Calculated properties

Calculations on InAl2BN4 (Pm, #6) with optB88-vdW (remark: doubtful: it includes the strain energy of another functional's geometry) yield a formation energy of -0.91 eV atom⁻¹.
With PBEsol, we obtain for LiF (Fm-3m) (+0.5% uniaxial strain along [001]) an elastic strain energy of 0.058 meV per atom and a σ (uniaxial, tension positive) of 0.488 GPa.
With EAM (force field), we obtain for the Ti-Mo-Co-Al compound TiMoCoAl (Pmmm, #47) (+1.5% biaxial strain in the (010) plane) (remark: doubtful: it relaxed to a cell whose proportions differ from the given one's by over 8%) an average volume per atom of 15.9 Å³/atom.
With r2SCAN+D4, we obtain for a two-dimensional structure of InGaSSe (+3% biaxial strain in its plane) an electron affinity (EA) of 4.70 eV.